Simulation summary

formula, space group, system, method, work function [eV]
mercury indium telluride Hg₅In₂Te₈, P4̄m2, (001) slab, DFT-PBE, 5.11
tungsten nickel phosphide WNiP, Pnma, "(210) slab, no spin", DFT-r2SCAN, 4.81
Rh₃B₂Bi (0001), P6̄m2, -, r2SCAN+rVV10, 4.43
rock-salt PaN (100), -, -, DFT-PBE, 2.37
zirconium copper germanide Zr₃Cu₄Ge₄, Immm, (015) slab, DFT-r2SCAN, 4.20
barium yttrium gold germanide BaY₂Au₃Ge₃, P3̄m1, (0001) slab, DFT-PBE, 1.64
intermetallic CsPt₂ (111), Cmmm, -, DFT-PBE, 1.99
MoPt, Pmma, (101) surface, r2SCAN+rVV10, 4.47
L12 ZrIr₃ (110), -, -, DFT-PBE, 4.44
DyFeSi, P4/nmm, (001) surface, DFT-r2SCAN, 2.53
NbPt, Cmcm, (110) surface, DFT-PBE, 4.19
calcium actinium magnesium germanide Ca₂AcMg₄Ge₄, Immm, (011) slab, DFT-r2SCAN, 2.46